First-principles data

According to MACE-MPA-0 (machine-learned potential), rhombohedral TiBiRu2O6 (R3, #146) (+2% (11-20) biaxial strain) has an atomic volume of 11.9 A^3/atom. According to GGA-PBE, tetragonal Hg4MgSeTe4 (I-4, #82) (uniaxial strain ε = -1.5% along [110]) has an atomic volume of 34.9 A^3/atom.